{"formula": "L10 NiFe", "sg": "P4/mmm", "case": "Pb substituting for Ni, 1 in 16", "xc": "r2SCAN", "remark": "doubtful", "net μ_spin per cell [μB]": 55.21}